DFT-r2SCAN gives PuGa3 [Pm-3m] (remark: doubtful: the cells may be in different spin or electronic states, so their differences needn't come from the stated change) an electronic density of states near the Fermi level (within about 0.4 eV) of 1.046 states/eV per atom and a maximum spin magnetic moment on a single atom of 5.077 μ_B. DFT-PBEsol gives tetragonal Sc3IrZn2 [I4/mmm] ((001) biaxial strain, ε = +2%) an electronic density of states near the Fermi level (within about 0.4 eV) of 0.610 states/eV per atom, an E(ε) − E(0) of 6.735 meV atom⁻¹ and a mean biaxial stress (tension positive) of 3.194 GPa. rev-vdW-DF2 gives monoclinic Mo3VS2Se6 [Pm] ((001) biaxial strain, ε = -1.2%) an electronic density of states near the Fermi level (within about 0.4 eV) of 0.317 states/eV per atom, an E(ε) − E(0) of 3.780 meV atom⁻¹ and a mean biaxial stress (tension positive) of -2.676 GPa. vdW-DF3-opt2 predicts that orthorhombic TiCoSi [Pnma] (-2% [100] uniaxial strain) has an electronic density of states near the Fermi level (within about 0.4 eV) of 0.772 states/eV per atom. DFT-HSE06 predicts that LaMnRuP2 [C2] has an electronic density of states near the Fermi level (within about 0.4 eV) of 0.418 states/eV per atom. AM05 predicts that trigonal Pt4Au2Se3S3 [P3m1] has an electronic density of states near the Fermi level (within about 0.4 eV) of 0.323 states/eV per atom. DFT-r2SCAN gives MnFe2SiGe [Pmm2] an electronic density of states near the Fermi level (within about 0.4 eV) of 0.601 states/eV per atom, a degree of spin polarisation around EF of -31.07 %, a maximum spin magnetic moment on a single atom of 3.374 μ_B and an energy relative to the P2/m ordering of 2.740 meV atom⁻¹. DFT-r2SCAN gives monoclinic W5Se8 [C2/m] (constrained to the W5Te8 lattice) an electronic density of states near the Fermi level (within about 0.4 eV) of 0.609 states/eV per atom.